trigonal LiCu$_{5}$Br$_{6}$ in P3m1, No. 156
functional: r2SCAN
density-of-states mass of the electrons: 0.33 mₑ
electron mass in the lightest direction: 0.34 mₑ
electron mass in the heaviest direction: 0.36 mₑ
electrons' distance to the next band at their edge: 0.84 eV
density-of-states mass of the holes: 3.28 mₑ
hole mass in the lightest direction: 1.50 mₑ